DFT results

amorphous SiO2 surface bearing 4.1 OH groups per nm², reaction O-H* + RuCp2 → O-Ru(C5H5)* + CpH (RuCp2 = bis(cyclopentadienyl)ruthenium) at a full inhibitor layer of trimethoxy(propyl)silane (bound by Si(nPr)(OMe)3 + H* → SiC5H13O2* + CH4O; 2.8 per nm²), surface cell area 1.45 nm², p = 10 Pa by transition-state theory on HSE06-D3(BJ)//r2SCAN+rVV10 (remark: not checked against measurements; from a constrained structure, not a true saddle; one patch of a glass that a learned potential made; the final products' energy is unknown; the slab has a lower form; with estimated vibrations) → log10 of the net rate per site in s⁻¹, ignoring competing reactions (150 °C) -65.5, log10 of the net rate per site in s⁻¹, ignoring competing reactions (250 °C) -53.2, log10 of the net rate per site in s⁻¹, ignoring competing reactions (350 °C) -44.7